Simulation summary

[HSE06] magnesium tetraboride (MgB₄) (Pnma): calculated energy band gap = 0.67 eV
[r2SCAN+rVV10] Sr₃GeO (Pnma): calculated energy band gap = 0.54 eV
[r2SCAN+rVV10] KMn₂PS (I4mm): calculated energy band gap = 0.74 eV
[GW (G0W0 from HSE06)] K₃NCl₆ (C2/m), start: HSE06: calculated energy band gap = 5.87 eV